crystal  case  functional  remark  formation energy of the initial state from the neutral dangling bond and gas-phase H2 [eV]  ΔETS vs. DB⁰ + H2(g) [eV]  formation energy of the final state from the neutral dangling bond and gas-phase H2 [eV]
dangling bond of Ge3≡Ge• type near the Ge(111)/GeO2 interface  0.9 Å into the Ge from interface 2, total charge 0, reaction: Ge• + H2 → Ge-H + H  RPBE  one path at one site in one model; the released atom ends up bonded, not free; not checked against measurements  0.34  1.93  1.07